Calculated properties

## CoFePt<sub>3</sub>Ni<sub>3</sub> (space group P-4m2)
MACE-MPA-0 (machine-learned potential) results
mean atomic volume: 13 Å3/atom

## GeGa<sub>2</sub>Te<sub>4</sub> (space group R-3m)
r2SCAN+rVV10 results
mean atomic volume: 27 Å3/atom

## NiC<sub>3</sub>Sb<sub>4</sub> (space group I-42m), P = 4 GPa
rev-vdW-DF2 results
mean atomic volume: 18 Å3/atom

## Pt<sub>2</sub>Ni<sub>6</sub>GeSi<sub>7</sub> (space group Pm)
r²SCAN results
mean atomic volume: 13 Å3/atom